DFT results

With DFT-PBEsol, we obtain for the (010) surface of MnCoP [Pnma] (5.1 Å film) a mean NN distance of 2.211 Å, a separation of the film's two opposite outermost atomic planes of 3.523 Å and a shortest interatomic contact of 2.122 Å.

Calculations on neutral Zr on the Hf site (site 3 of 4) in Hf₂MgZr [Pmm2, orthorhombic] (24-atom supercell) with DFT-PBEsol yield a near-Fermi-level density of states (DOS, window half-width ≈ 0.4 eV) of 1.035 states/eV per atom.

With DFT-PBE, we obtain for substitutional Cu on the Cd site in AsBaCdF [P4/nmm, tetragonal] (substitution level 1/8) a substitution energy of 0.87 eV.

Calculations on substitutional P on the S site (site 1 of 2) in ordered AlTe₀.₂₅Se₀.₂₅S₀.₅ [P3m1, trigonal] (substitution level 1/8) with r²SCAN0 (remark: doubtful) yield a total spin moment per cell of 1 μB.

Calculations on a neutral Y vacancy in N₂ScY [P4/mmm, tetragonal] (relative to the pure elements, supercell of 32 atoms) with PET-OMat-S (machine-learned potential) yield a formation energy of 8.66 eV.

With DFT (LDA), we obtain for a neutral P vacancy in Ca₃I₃P [Pm3̄m, cubic] (relative to the pure elements, supercell of 28 atoms) a formation energy of 3.32 eV.

With DFT-PBE, we obtain for the (100) facet of C54 Si₂Ti (d_slab = 7.2 Å) a mean NN distance of 2.459 Å, a separation of the film's two opposite outermost atomic planes of 5.925 Å and a shortest interatomic contact of 2.396 Å.

With HSE06@PBE, we obtain for the (100) surface of Cd2SSe [Pmn21] (4.2 Å film) a theoretical Eg^dir of 2.842 eV.